Calculated properties

With transition-state theory on HSE06-D3(BJ)//r2SCAN+rVV10 with a ωB97M-V cluster correction, we obtain for the reaction SiCl4(g) + H* → SiCl3* + HCl(g) (exchange with a surface group; the two bonds swap partners) at a surface Si atom on hydrogen-covered (111) surface of silicon (cell area 1.15 nm²) (remark: not checked against measurements) a log10 of the reaction rate per free site (s⁻¹) from the gas phase at 1 Torr and 400 °C of -16.8, a log10 of the reaction rate per free site (s⁻¹) from the gas phase at 1 Torr and 600 °C of -12.3, a log10 of the reaction rate per free site (s⁻¹) from the gas phase at 1 Torr and 800 °C of -9.4, a log10 of the reaction rate per free site (s⁻¹) from the gas phase at 1 Torr and 1000 °C of -7.4, a log_10 k(400 °C) for barrier crossing by the adsorbed reactant (k in s⁻¹) of -8.6 and a log_10 k(600 °C) for barrier crossing by the adsorbed reactant (k in s⁻¹) of -3.7.